First-principles data

r²SCAN ΔSCF on r²SCAN+rVV10 geometries gives a C atom (in C3H8HfN; bonded to 3 H and N) of the adsorbed product of the step O-H* + (O)2Hf(NEtMe)2* → (O)3Hf(NEtMe)* + HNEtMe (earlier: Hf(NEtMe)4 binds at O-H and loses NEtMe as HNEtMe, then the grafted group loses NEtMe as HNEtMe to another O-H) on am-SiO2 with a surface OH concentration of 4.1 per nm² (coverage 0.69 per nm²) (remark: its lab check passed, but had no case like this; one small patch, and a learned potential made the glass; the surface is metastable, as it has a lower form; the product may have lower forms) a core-level C 1s binding energy (from the vacuum level of the adsorbate-free surface, calibrated to one measured line) of 291.32 eV.
PBEsol ΔSCF on r²SCAN+rVV10 geometries gives a C atom (bonded to 3 H and N; C-N 1.42 Å; one of 2 alike) of intact adsorbed ZrCp(NMe2)3 on Ru(0001), with a quarter layer of O in hcp hollows (2×2) (coverage 0.99 per nm²) (remark: its lab check passed, but had no case like this) a core-level C 1s binding energy (from the Fermi level, calibrated to one measured line) of 284.98 eV.
r²SCAN ΔSCF on r²SCAN+rVV10 geometries predicts that a C atom (in C7H9Ru; bonded to 3 C and Ru) of the adsorbed product of the step O-H* + Ru(EtCp)2 → O-Ru(EtCp)* + EtCpH on hydroxylated m-HfO2(-111) with terminal and bridging OH coverages of 2.3 and 2.3 nm⁻² (coverage 0.76 per nm²) (remark: its lab check passed, but had no case like this; the product may have lower forms) has a core-level C 1s binding energy (from the vacuum level of the adsorbate-free surface, calibrated to one measured line) of 290.20 eV.